{"formula": "thermal atomic layer deposition of Ru on Ru(0001) from RuOF4 and H2, with RuOF4 dosed first", "case": "doses: 10 Pa for 2 s then 100 Pa for 10 s, with 5 s purges", "xc": "a mean-field microkinetic model on rev-vdW-DF2 (worse than guessing on published processes)", "remark": "this model missed its lab check; by-products leave only because the model's crowding weakens their binding; self-limited growth", "net areal density of Ru atoms added per cycle at 400 °C [atoms/nm²]": 0.66}